First-principles data

r2SCAN run on ordered Mg₀.₂₅Zn₀.₇₅Se (space group P4̄3m), point defect Feᵢ, chemically ordered alloy (remark: a lower state may be missing) finished: unpaired electrons (charge +3) = 5, unpaired electrons (charge +2) = 4, unpaired electrons (charge +1) = 3, unpaired electrons (charge 0) = 2, local moment on the Fe atom (charge +3, in its PAW sphere) = 3.61 μB, local moment on the Fe atom (charge +2, in its PAW sphere) = 3.34 μB
r2SCAN run on YAG (Al₅Y₃O₁₂) (space group Ia3̄d), point defect Co_Al, Wyckoff 16a site, 6-fold coordinated by O, mean neighbour distance 1.92 Å finished: unpaired electrons (charge +1) = 1, unpaired electrons (charge -1) = 3, unpaired electrons (charge -2) = 2, local moment on the Co atom (charge +1, in its PAW sphere) = 0.95 μB, local moment on the Co atom (charge -1, in its PAW sphere) = 2.69 μB, local moment on the Co atom (charge -2, in its PAW sphere) = 2.00 μB
r2SCAN run on CaF2 (space group Fm-3m), interstitial Ag (remark: the spin is unsure; a lower state may be missing; the guest may have taken a host atom's site) finished: unpaired electrons (charge -1) = 0.0
r2SCAN run on ζ-Nb₂O₅, point defect Se_O, 8f Wyckoff site, 2 Nb neighbours, mean distance 1.94 Å finished: unpaired electrons (charge +6) = 0.0, unpaired electrons (charge +5) = 1, unpaired electrons (charge +4) = 0.0, unpaired electrons (charge +2) = 0.0, unpaired electrons (charge 0) = 0.0, local moment on the Se atom (charge +5, in its PAW sphere) = 0.35 μB
r2SCAN run on ordered In₀.₂₅Al₀.₇₅As (space group P4̄3m), point defect Ba_Al, chemically ordered alloy (remark: the spin is unsure) finished: unpaired electrons (charge 0) = 1, unpaired electrons (charge -1) = 0.0
r2SCAN run on anatase TiO₂ (space group I4₁/amd), point defect Co_Ti finished: unpaired electrons (charge +4) = 3, unpaired electrons (charge +1) = 2, unpaired electrons (charge 0) = 1, unpaired electrons (charge -2) = 3, local moment on the Co atom (charge +4, in its PAW sphere) = 1.46 μB, local moment on the Co atom (charge +1, in its PAW sphere) = 1.30 μB
r2SCAN+rVV10 run on ordered Mg₀.₇₅Cd₀.₂₅Te (space group P4̄3m), point defect Sc_Mg, chemically ordered alloy finished: unpaired electrons (charge +1) = 0.0, unpaired electrons (charge 0) = 1
r2SCAN run on ordered Hf₀.₅Zr₀.₅O₂ (space group P1̄), point defect Rh_Zr, chemically ordered alloy (remark: the spin is unsure) finished: unpaired electrons (charge +2) = 3, unpaired electrons (charge +1) = 2, unpaired electrons (charge 0) = 1, unpaired electrons (charge -1) = 0.0, unpaired electrons (charge -3) = 0.0, unpaired electrons (charge -5) = 0.0
r2SCAN run on ordered Ga₀.₂₅Al₀.₇₅P (space group P4̄3m), point defect Bi_Ga, chemically ordered alloy finished: unpaired electrons (charge +2) = 0.0, unpaired electrons (charge +1) = 1, unpaired electrons (charge 0) = 0.0, local moment on the Bi atom (charge +1, in its PAW sphere) = 0.00 μB
r2SCAN+rVV10 run on paraguanajuatite (Bi₂Se₃), point defect Coᵢ (remark: a lower state may be missing) finished: unpaired electrons (charge +2) = 3, unpaired electrons (charge +1) = 2, local moment on the Co atom (charge +2, in its PAW sphere) = 2.30 μB, local moment on the Co atom (charge +1, in its PAW sphere) = 1.85 μB
r2SCAN+rVV10 run on ordered GeSe₀.₂₅S₀.₇₅ (space group P1̄), point defect Mo_Ge, ordered compound, not a random alloy, Wyckoff site 2i, 3 × S at d_avg = 2.44 Å (remark: the spin is unsure) finished: unpaired electrons (charge +1) = 3, unpaired electrons (charge 0) = 2, unpaired electrons (charge -1) = 1, unpaired electrons (charge -2) = 0.0, local moment on the Mo atom (charge +1, in its PAW sphere) = 2.35 μB, local moment on the Mo atom (charge 0, in its PAW sphere) = 1.69 μB
r2SCAN+rVV10 run on 2H-MoSe₂ (space group P6₃/mmc), point defect I_Se (remark: the spin is unsure) finished: unpaired electrons (charge +1) = 0.0, unpaired electrons (charge 0) = 1, unpaired electrons (charge -1) = 2, local moment on the I atom (charge 0, in its PAW sphere) = 0.04 μB, local moment on the I atom (charge -1, in its PAW sphere) = 0.07 μB
r2SCAN run on rhombohedral TiBaO₃, point defect Coᵢ (remark: a lower state may be missing) finished: unpaired electrons (charge +4) = 3, unpaired electrons (charge +3) = 2, unpaired electrons (charge +2) = 1, unpaired electrons (charge +1) = 0.0, unpaired electrons (charge 0) = 1
r2SCAN run on WO₃ (space group P2₁/c), point defect Au_W (remark: the spin is unsure) finished: unpaired electrons (charge 0) = 1, unpaired electrons (charge -1) = 0.0, unpaired electrons (charge -3) = 0.0, local moment on the Au atom (charge 0, in its PAW sphere) = 0.01 μB
r2SCAN run on zinc-blende Ge₀.₅Si₀.₅ (space group F4̄3m), point defect Pd_Si (remark: the spin is unsure) finished: unpaired electrons (charge +1) = 1, local moment on the Pd atom (charge +1, in its PAW sphere) = 0.21 μB